Computed values

Compound & Space group & System & Functional & Remark & Result \\
\hline
TiV3 & P4/nmm & (100) surface, 8.9 Å film & GGA-PBEsol & - & surface formation energy 2.40 J m⁻² \\
Ta5W3 & P4/mmm & neutral W-on-Ta antisite (site 2 of 3), 32-atom cell, Ta-rich & AM05 & doubtful: it includes the strain energy of another functional's geometry & energy of formation 0.15 eV \\
Ni$_{3}$Ta & - & slab model of the (0001) surface, approx. thickness 13 Å, Co instead of the outermost Ni & HSE & - & calculated electronic band gap 0.00 eV \\
Cs3ClBr2 & P-3m1 & (10-10) surface, 4.3 Å film & r²SCAN+SOC & doubtful: it includes the strain energy of another functional's geometry & surface formation energy 0.21 J m⁻² \\